First-principles data

| crystal | system | theory | remark | result |
|---|---|---|---|---|
| V_O with 2 added H near the a-Al$_{2}$O$_{3}$/a-SiO$_{2}$ interface | at a depth of 0.5 Å in amorphous SiO$_{2}$ from interface 1 | DFT-HSE06 | one site in one model; a metastable level; includes a wider rearrangement of the stack; this method missed its lab check | -1/-2 trap level above the valence band edge of amorphous Al$_{2}$O$_{3}$ 4.43 eV |
| perovskite CaTiO$_{3}$ with 1 La_Ca and 1 Na_Ca substitutions in 8 formula units | lowest-energy configuration found, zero stress, space group Pm, pseudocubic axes with a ≤ b ≤ c | PBEsol on r2SCAN+rVV10 geometries | not checked against measurements | average calcium Born charge along a 2.45 e; mean Ca BEC along b 2.49 e; mean Z*$_{cc}$(Ca) 2.48 e; average sodium Born charge along a 1.12 e; mean Na BEC along b 1.17 e; mean Z*$_{cc}$(Na) 1.05 e |
| rutile SnO$_{2}$ | Al–Al complex (AlSn–AlSn), charge -1, spin 1/2, about Cs symmetry, nucleus: O with 1 Al at 1.97 Å and 2 Sn at 2.07 to 2.08 Å, 2.79 Å from the atom with the most spin, mean of 2 alike | DFT-HSE06 | - | ¹⁷O A-tensor eigenvalue of smallest magnitude -0.03 MHz; ¹⁷O HFC principal value A$_{ii}$ (second largest in magnitude) -0.11 MHz; largest-magnitude principal value of the ¹⁷O hyperfine tensor -12.4 MHz; core-polarisation term of the isotropic ¹⁷O HFCC 3.23 MHz |
| an As dangling bond (backed by one As, one Ga and one In) near the interface of Al2O3 on As-terminated In0.5Ga0.5As(001) | 1.4 Å into the In0.5Ga0.5As from interface 2, the lower As-terminated (001) face of In0.5Ga0.5As against Al2O3, total charge 0, reaction: As-H → H in one of that atom's back bonds | DFT-r2SCAN | one path at one site in one model; the bonds that change differ from those named; the reactants have a lower arrangement; not checked against measurements | energy of the initial state relative to the neutral passivated site alone 0.31 eV |